First-principles data

GGA-PBEsol run on Cu4TiTe4 [I-42m], at 4 GPa (remark: without LO-TO splitting) finished: highest zone-center phonon = 299 cm-1